Calculated properties

| Crystal | Symmetry | Functional | Bulk elastic modulus [GPa] |
|---|---|---|---|
| cubic Cs3SO4F | #215 | PBEsol | 27 |
| cubic TaNiCo4 | #216 | MACE-MPA-0 (machine-learned potential) | 253 |